First-principles data

Compound & Space group & Case & Functional & Result \\
\hline
(11$\bar{2}$0)-oriented ordered In$_{0.75}$Ga$_{0.25}$As surface & P3m1, no. 156 & 4.2 Å film & r2SCAN meta-GGA & ionization energy 5.62 eV \\
NaInGe$_2$O$_6$ pyroxene & - & neutral sodium-on-indium antisite, 40-atom cell & DFT (PBEsol) & net spin moment of the cell 2 μB; largest spin moment on one atom 0.373 μB \\